Simulation summary

In3GaN3As in P3m1, +1% biaxial strain in the (11-20) plane / SevenNet-0 (machine-learned potential) (remark: doubtful: it relaxed to a cell whose proportions differ from the given one's by over 8%) / strain energy 0.956 meV per atom / average in-plane stress (tensile positive) 0.911 GPa
Cd2ZnSeTe2 in P3m1, -0.75% biaxial strain in the (0001) plane / HSE06@PBE / theoretical E_g 1.12 eV